1. monoclinic LaAsP in P2_1/c, monoclinic: r2SCAN minimum atomic pair distance r_min 2.341 Å
2. (110)-oriented tetragonal FeCoPt4Ni4 surface in P4mm, tetragonal, 5.6 Å thick: HSE06 magnetic moment per atom 1.1 μ_B/atom
3. (110)-oriented cubic MgRhCuSn surface in F-43m, cubic, 6.7 Å thick: HSE06 (remark: doubtful) near-Fermi-level density of states (DOS, window half-width ≈ 0.2 eV) 0.385 states/eV per atom
4. Cs4RuO4 in I4/m, (001) surface, 8.8 Å film: BEEF-vdW (remark: not the ground state; doubtful: the result may have an error that comes from the set-up or the analysis) electron affinity χ 1.9 eV
5. (100)-oriented triclinic MnIr2Ni6 surface in P-1, triclinic, 8.6 Å thick: r2SCAN (remark: not the ground state) average nearest-neighbor distance 2.437 Å, film thickness measured between the outermost atomic centers 7.911 Å, minimum atomic pair distance r_min 2.376 Å
6. L12 ScAl3 in Pm-3m, neutral Sc vacancy, 32-atom cell, Sc-rich: rev-vdW-DF2 (remark: doubtful: it includes the strain energy of another functional's geometry) defect formation enthalpy ΔH_f 2.4 eV
7. monoclinic BiTeO4 in Cc, monoclinic, neutral Vac_{Te} center (3-fold site), 24-atom cell, chemical potentials of the pure elements: LAK (remark: doubtful: it includes the strain energy of another functional's geometry) defect formation enthalpy ΔH_f 6.7 eV
8. tetragonal Rb2MnF5 in P4/mmm, tetragonal, neutral Vac_{Mn} center, 32-atom cell, chemical potentials of the pure elements: HSE06 (remark: doubtful: it includes the strain energy of another functional's geometry) defect formation enthalpy ΔH_f 10.6 eV
9. trigonal Ir2YO6 in P-31m, trigonal: PBEsol magnetic moment per atom 0.3 μ_B/atom
10. monoclinic Hf3Ge3N8 in C2, monoclinic, Al_{Ge} center (site 1 of 2), site fraction 1/6: HSE06 computed largest energy gap near the Fermi level 2.460 eV, computed HOMO-LUMO energy gap ΔE_HL 0.163 eV, total spin moment m_s of the cell 1 μB, maximum atom-resolved spin moment 0.246 μB
11. monoclinic Pb7Se5Te2 in C2/m, monoclinic, Bi_{Pb} center (site 1 of 4), site fraction 1/21: r2SCAN energy of substitution 1.3 eV
12. tetragonal FePdAl2 in P4/mmm, tetragonal: BEEF-vdW (remark: doubtful: it includes the strain energy of another functional's geometry) formation energy -0.6 eV atom⁻¹
13. RaTe in Fm-3m, (001) surface, 10.7 Å film: HSE06 computed VBM–CBM gap 2.6 eV
14. (010)-oriented orthorhombic CdTe surface in Pbca, orthorhombic, 9.2 Å thick: PBEsol surface energy 0.2 J m⁻²
15. (100)-oriented orthorhombic AgInS2 surface in Pna2_1, orthorhombic, 14.0 Å thick: vdW-DF2 (remark: doubtful: it includes the strain energy of another functional's geometry) surface energy 0.4 J m⁻²
16. AuBi, (10-10) surface slab, roughly 12 Å in thickness, outermost Bi sites occupied by Pb: HISS vacuum work function 4.0 eV